Simulation summary

With DFT-PBEsol, we obtain for Fe₂NiPtB₄ (space group Pm, monoclinic) ((1,1) superlattice) an average distance from Ni to its 7 nearest neighbors of 2.135 Å and an average distance from Pt to its 7 nearest neighbors of 2.241 Å.